DFT results

1. CsRbLiRhBr6 in P3m1, under biaxial strain of +1.5% in the (11-20) plane: DFT-r2SCAN cell parameter a 7.552 Å, unit-cell parameter c 6.530 Å, mass density 4.202 g/cm³, mean NN distance 2.760 Å, distance from lithium to the closest atom in its first coordination shell 2.701 Å, longest Li–neighbour distance in the first coordination sphere 2.730 Å
2. ScCo2Pb in Fm-3m: DFT-HSE06 electronic DOS in a window of about ±0.2 eV centered on the Fermi energy 0.458 states/eV per atom, near-EF spin polarization -58.07 %, highest spin magnetic moment among all atomic sites 1.861 Bohr magnetons
3. RbScIn2I6 in R3: PET-MAD-S 1.6 (machine-learned potential) GH 1.88 GPa, isotropic Young's modulus in the Voigt–Reuss–Hill (VRH) scheme 5.32 GPa, second-order elastic constant C11 13.45 GPa, second-order elastic constant C12 11.82 GPa, second-order elastic constant C13 8.09 GPa, second-order elastic constant C33 11.08 GPa
4. NbMoRuPt in Pmmm: DFT-r2SCAN volume 15.3 Å3/atom
5. Hf4TaW3Si4 in I-42m: PET-OMat-S (machine-learned potential) Debye temperature from elastic constants 278.1 K
6. HfTiNiW3 in R3m: MS1 E_form -0.05 eV per atom
7. BaNi2Sn2O7 in I4/mmm: DFT-r2SCAN (remark: not the ground state) volume 12.2 Å3/atom
8. Cu2GeS3 in P31m: DFT-r2SCAN volume 18.5 Å3/atom
9. Ca4Cu2SbAsBi2 in Cm: DFT-r2SCAN lowest optical-branch frequency at the BZ center (negative for an imaginary mode) 44.11 cm^-1
10. L12 NbRu3, under biaxial strain of -0.8% in the (111) plane: r²SCAN+rVV10 volume 14.4 Å3/atom
11. Ir6Zn3ZrAl2 in Immm, under biaxial strain of +1.5% in the (100) plane: PET-OMat-S (machine-learned potential) (remark: without LO-TO splitting) highest phonon wavenumber at q = 0 (without LO–TO splitting) 296 cm^-1
12. Ca3Ta2O8 in R-3m: WC E_form -3.09 eV per atom
13. Rb2P3N3 in Fmmm: M11 theoretical energy gap 4.97 eV
14. ordered ScP0.5Sb0.5 in P4/mmm: MACE-MPA-0 (machine-learned potential) E_form -1.07 eV per atom
15. Cs2PoBr6 in Fm-3m: DFT-PBEsol E_form -1.31 eV per atom
16. Ag2HfWO6 in R-3: DFT-HSE06 K0 174 GPa
17. NaLi5O6 in Cm: DFT-r2SCAN average distance d_avg from Li to the 5 nearest atoms 2.020 Å, average distance d_avg from Na to the 5 nearest atoms 2.293 Å
18. V6Mo3ZnRu2 in Immm: DFT-PBEsol E_form -0.17 eV per atom
19. Zr2Zn in P63/mmc: DFT-r2SCAN electronic DOS in a window of about ±0.2 eV centered on the Fermi energy 1.413 states/eV per atom, Drude plasma energy ħω_p averaged over directions 3.545 eV, free-carrier plasma energy in the ab plane 3.585 eV, free-carrier plasma energy in the c direction 3.462 eV, orientation-averaged ρλ product 11.15 10⁻¹⁶ Ω m², basal-plane resistivity scaling figure of merit (ρ0λ) 11.07 10⁻¹⁶ Ω m²
20. BaSb in P-62m: DFT-HSE06 theoretical energy gap 0.73 eV
21. Ga3B2NAs4 in R3m: vdW-DF-cx electronic DOS in a window of about ±0.2 eV centered on the Fermi energy 0.064 states/eV per atom
22. Cu6GaGe in P-6m2: r²SCAN-L E_form -0.02 eV per atom
23. BaSrCa2Au4Ag4 in C2/m: PET-OMat-S (machine-learned potential) S-wave velocity of the polycrystalline material 1.307 km s⁻¹, Debye temperature from elastic constants 148.2 K
24. IrB in Pnma: HISS theoretical energy gap 0.00 eV
25. CdZrIrNi in F-43m: SevenNet-l3i5 (machine-learned potential) lowest optical-branch frequency at the BZ center (negative for an imaginary mode) 95.48 cm^-1
26. AgCu4Al3 in P3m1: DFT-PBEsol second-order elastic constant C33 185.0 GPa, second-order elastic constant C44 28.48 GPa, Poisson's ratio (Voigt–Reuss–Hill average) 0.372, aggregate compressional wave velocity VP 4.969 km s⁻¹, S-wave velocity of the polycrystalline material 2.243 km s⁻¹, Debye temperature from elastic constants 315.1 K
27. Ga3AlPAs3 in Pmm2: PET-OMAD-S (machine-learned potential) volume 22.1 Å3/atom
28. LiZnBiF6 in P3: DFT-r2SCAN mass density 6.321 g/cm³, mean NN distance 2.051 Å, cell parameter a 5.479 Å, unit-cell parameter c 3.994 Å, ⟨d⟩ from the Zn site to its 9 NNs 2.433 Å
29. MgCdZnSe3 in P3m1: MACE-MPA-0 (machine-learned potential) GH 17.52 GPa, isotropic Young's modulus in the Voigt–Reuss–Hill (VRH) scheme 46.65 GPa, second-order elastic constant C11 74.52 GPa, second-order elastic constant C12 34.02 GPa, second-order elastic constant C13 28.83 GPa, second-order elastic constant C33 82.55 GPa
30. MgTiRhIn in F-43m: PET-OMAD-S (machine-learned potential) aggregate compressional wave velocity VP 4.783 km s⁻¹, S-wave velocity of the polycrystalline material 2.086 km s⁻¹, Debye temperature from elastic constants 276.0 K
31. LaTaAs2 in R-3m: DFT-PBEsol orientation-averaged ρλ product 22.70 10⁻¹⁶ Ω m², basal-plane resistivity scaling figure of merit (ρ0λ) 20.19 10⁻¹⁶ Ω m², ρλ along the c-axis 30.22 10⁻¹⁶ Ω m², Poisson's ratio (Voigt–Reuss–Hill average) 0.291, aggregate compressional wave velocity VP 4.569 km s⁻¹, S-wave velocity of the polycrystalline material 2.480 km s⁻¹
32. RbSr2TaO5 in Immm: DFT-PBEsol volume 15.9 Å3/atom